DFT results

InGaZnO4 (amorphous, bare surface), surface O atom (bonded to Ga, Zn and In, and to Zr of the adsorbate; 1.7 Å below the adsorbate-free surface's top heavy atom) beside intact adsorbed ZrCl4, surface coverage 0.86 nm⁻²
functional: r2SCAN on r2SCAN+rVV10 geometries
remark: one small patch, and a learned potential made the glass
ground-state Bader charge of O: -1.32 e
q_Bader(O) with the core hole (hole charge included): -0.83 e

monoclinic HfO2 (P21/c), Br on O's site, on the O site with 3 Hf neighbours at a mean 2.08 Å, net spin 0 μB at charge +3 and 1 μB at charge +2
functional: HISS
remark: it has rearranged away from the named sites; a lower electronic state was found; one charge is never the lowest (negative U); such values missed their lab check
PL FWHM (0 K, electron capture, initial charge +3): 0.73 eV

gas-phase dissociation SiMe3(Me-amd) → SiMe3 + Me-amd, Me-amd: N,N'-dimethylacetamidinato
functional: ωB97M-V//ωB97X-D3(BJ)
remark: not checked against measurements
bond cleavage energy at 0 K: 4.19 eV

O vacancy near the a-HfO2/monolayer-MoS2 interface, within a-HfO2, 4.2 Å beyond interface 1, first shell of 3 Hf
functional: HSE06+D3(BJ)
remark: one site in one model; one charge is only metastable; a lower structure may be missing; this method missed its lab check
Fermi level above the amorphous HfO2 VBM at which charge states +2 and 0 have equal formation energy: 3.58 eV
E_C − E_t (+2/0, a-HfO2): 1.98 eV

surface reaction RhCl(PF3)2(ads) + Si(ads) → Rh(PF3)2(ads) + SiCl(ads) on Rh(211)
functional: rev-vdW-DF2
remark: this method missed its lab check; a bond is so stretched that an adsorbate may be little more than its pieces; the barrier may be far too high, as the path may not begin at the reactant's lowest pose; only an estimate, as no saddle converged; further bonds break past the saddle
reaction barrier referenced to the separately adsorbed reactants: 1.21 eV

the reactant complex of the gas-phase abstraction Ir(EtCp)(cod) + H → Ir(cyclo[C(CHCH3)CHCHCHCH])(cod) + H2, doublet; cod: 1,5-cyclooctadiene
functional: PW6B95-D3(BJ)//ωB97X-D3(BJ)
remark: not checked against measurements
298 K enthalpy referenced to the isolated reactants: -1.0 kJ/mol

CH3CC* → CH2CC* + H* on Al/Sc-terminated Al3Sc(111)
functional: r2SCAN+rVV10//rev-vdW-DF2
remark: the same calculation in rev-vdW-DF2 missed its lab check
intrinsic activation energy of the surface step, from the adsorbed reactant: 1.12 eV

wurtzite BeO (P63mc), Zr on Be's site
functional: G0W0 from r2SCAN + r2SCAN relaxation energies
remark: less sure for a partly filled d or f shell; a charge may not be stable; the host's gap may be too narrow; not converged with the cell's size; not checked against measurements
(-/2-) level relative to the valence band maximum: 9.37 eV